We ran r2SCAN on an O atom (bonded to 2 Ga and 2 Zn; 3.64 Å from the defect) at an O vacancy (charge +2; the missing O was bonded to 1 In and 3 Ga; nearest metals Ga at 2.1 Å, Ga at 2.2 Å, Ga at 2.3 Å, In at 2.5 Å and Ga at 3.1 Å) in amorphous InGaZnO_x (In/Ga/Zn molar ratio 1/4/1) (remark: not checked against measurements; a learned potential made the glass; includes a lasting rearrangement of the glass; without the cell's charged background, about 0.2 eV higher per unit of positive charge; with the core hole its sign may differ) and found that its O 1s BE shift (initial state only) vs. mean O BE of the defect-free film is -0.32 eV and its ΔEB(O 1s, initial state) with respect to the same site in the defect-free cell is -0.07 eV.
When a zirconium-on-aluminum substitution adjacent to hydrogen at an interstitial site in alpha-aluminum(III) oxide (charge -1, spin 1/2, about C1 symmetry, nucleus: O with 4 Al at 1.85 to 1.99 Å, 3.21 Å from the atom with the most spin) is calculated with r²SCAN on HSE06 geometries, the e²qQ/h for ¹⁷O is 2.24 MHz and the spin-up minus spin-down electron count in the atom's Voronoi cell is 0.013 electrons.
When an O atom (in C11H18OTi; bonded to C and Ti) of the adsorbed product of the step O-H* + O-Ti(C5Me5)(OMe)2* → (O)2Ti(C5Me5)(OMe)* + MeOH (earlier: Ti(C5Me5)(OMe)3 binds at O-H and loses OMe as MeOH) on OH-terminated anatase TiO2(001) (4.7 terminal OH nm⁻²) (adsorbed at an areal density of 0.78/nm²) is calculated with PBEsol ΔSCF on r²SCAN+rVV10 geometries (remark: its lab check passed, but had no case like this; the real surface's full reconstruction is left out; the product may have lower forms), the EB(O 1s) (adsorbate-free surface E_vac = 0, calibrated to one experimental line) is 536.94 eV and the O 1s binding energy shift relative to the substrate peak is 1.25 eV.
We ran ωB97M-V//ωB97X-D3(BJ) on the gas-phase dissociative ionization e⁻ + Cu(nacnac)(SMe2) → Cu(SMe2) + nacnac⁺ (rearranged) + 2 e⁻ (nacnac: N,N'-dimethyl-2,4-pentanediiminato) (remark: not checked against measurements) and found that its 0 K thermochemical limit for the reaction is 8.35 eV.
When Mo((CH3)3CN)2(N(CH3)2) adsorbed on Si-terminated Mo5Si3(110) is calculated with RPBE//rev-vdW-DF2 (remark: the same calculation in rev-vdW-DF2 missed its lab check), the E_f (vs. Mo(s), CH4(g), NH3(g), H2(g)) is 10.96 eV.
When the reaction O-H* + O-V(NMe2)3* → (O)2V(NMe2)2* + HNMe2 (later ligand exchange; following O-H* + V(NMe2)4 → O-V(NMe2)3* + HNMe2; the grafted V is bonded to one O of the surface) on OH-covered a-SiO2 with 4.1 OH nm⁻² (1.45 nm² slab cell) is calculated with r²SCAN+rVV10 (remark: this method missed its lab check on barriers; a higher saddle may lie on the way; one patch of a glass that a learned potential made), the forward reaction barrier, Ea,fwd is 0.51 eV, the reverse barrier from the adsorbed products is 0.56 eV and the max(Ej − Ei) over all states i and later states j of the reaction path, including the desorbed state is 0.74 eV.
We ran r2SCAN on an O atom (bonded to 3 In and 1 Zn; 3.69 Å from the defect) at an O vacancy (charge +2; the missing O was bonded to 4 In; nearest metals In at 2.4 Å, In at 2.4 Å, In at 2.5 Å, In at 2.6 Å and Zn at 3.7 Å) in amorphous In-Zn oxide (In:Zn = 5:1) (remark: not checked against measurements; a learned potential made the glass; without the cell's charged background, about 0.2 eV higher per unit of positive charge; with the core hole its sign may differ) and found that its O 1s BE shift (initial state only) vs. mean O BE of the defect-free film is -0.04 eV and its ΔEB(O 1s, initial state) with respect to the same site in the defect-free cell is 0.12 eV.
We ran r2SCAN on an O atom (bonded to 1 Ga and 2 Zn; 3.77 Å from the defect) at an O vacancy holding one H (charge -1; as H on metal; the missing O was bonded to 1 Ga and 3 Zn; nearest metals Ga at 1.6 Å, Zn at 1.8 Å, Zn at 2.1 Å, Zn at 2.7 Å and Ga at 3.2 Å) in amorphous Ga-Zn-O with Ga:Zn = 1:5 (remark: not checked against measurements; a learned potential made the glass; metals trap two of the electrons, and in HSE06 such forms are almost never as stable as charge +1; without the cell's charged background, about 0.2 eV higher per unit of positive charge; with the core hole its sign may differ) and found that its O 1s BE shift (initial state only) vs. mean O BE of the defect-free film is -0.05 eV and its ΔEB(O 1s, initial state) with respect to the same site in the defect-free cell is 0.11 eV.
We ran HSE06 on a beryllium-on-zinc substitution in ordered ZnSe0.25S0.75 (P-43m) (atomically ordered alloy, each species in equilibrium with its pure elemental phase) (remark: not checked against measurements) and found that its energy of defect formation with the Fermi level at the gap centre is -0.23 eV, its lowest-formation-energy charge state at midgap is 0.00 e and its defect formation energy at the valence band maximum (q = 0) is -0.23 eV.
When Li on Zr's site in Zr (P63/mmc) is calculated with optB86b-vdW on r²SCAN geometries (remark: not checked against measurements), the Li defect formation energy (reference: elemental bulk Li) is 0.69 eV.
When vanadium in place of an tungsten atom in amorphous Ta40W35Si25 (mean across local environments, one per site) is calculated with r2SCAN (remark: not checked against measurements; a learned potential made the glass; only 2 sites gave a value), the E_sub (vs. bulk V and bulk W) is -0.55 eV.
When gaseous SeI (name: selenium monoiodide) is calculated with G0W0@ωB97X-D3(BJ)//ωB97X-D3(BJ) (remark: not checked against measurements), the ionisation energy of occupied level 1, counted from the highest, degenerate levels grouped is 8.7 eV, the ionisation energy of occupied level 2, counted from the highest, degenerate levels grouped is 9.0 eV, the ionisation energy of occupied level 3, counted from the highest, degenerate levels grouped is 9.7 eV, the ionisation energy of occupied level 4, counted from the highest, degenerate levels grouped is 10.7 eV, the ionisation energy of occupied level 5, counted from the highest, degenerate levels grouped is 11.3 eV and the ionisation energy of occupied level 6, counted from the highest, degenerate levels grouped is 11.9 eV.